BiInSb2Te6, two-dimensional crystal
functional: PBE+D3
remark: doubtful
EA: 4.5 eV

Bi3SbTe6, two-dimensional crystal
functional: PBEsol+D3(BJ)
EA: 4.2 eV

HfS2, two-dimensional crystal, +2.25% biaxial strain in its plane
functional: PBEsol
EA: 5.1 eV

SnSe, sheet
functional: PBE
EA: 3.4 eV

SnSSe, two-dimensional crystal
functional: PBE
remark: doubtful
EA: 5.4 eV

As2Se3, sheet, +1.6% uniaxial strain along a shortest lattice vector
functional: LDA
EA: 4.0 eV

ordered Sn3Mg0.5Zn0.5O4, two-dimensional crystal, +2% biaxial strain in its plane
functional: r²SCAN
remark: doubtful
EA: 2.1 eV

WMoSeS2Te, sheet
functional: PBEsol
remark: doubtful
EA: 4.5 eV

HfSSe, two-dimensional crystal
functional: SCAN
EA: 5.0 eV

ordered ZrS0.25Se1.75, two-dimensional crystal
functional: PBE
EA: 5.2 eV

ordered Mo0.25W0.75S0.5Se1.5, two-dimensional crystal, +2% biaxial strain in its plane
functional: PBEsol
remark: doubtful
EA: 4.1 eV

SnGeS2, sheet, on the lattice of SnGeSe2
functional: PBE0@PBE
EA: 3.2 eV

ZrSnS4, two-dimensional crystal, on the lattice of TiSnS4
functional: HSE06
remark: doubtful: the step to a band edge, which was taken from another method's bands, may not hold here
EA: 5.9 eV

VSeTe, sheet
functional: PBEsol
EA: 5.2 eV

GeSe, two-dimensional crystal, +3% biaxial strain in its plane
functional: r2SCAN+rVV10
EA: 3.5 eV

ZrPb3S8, two-dimensional crystal, on the lattice of ZrSn3S8
functional: HSE06
EA: 6.4 eV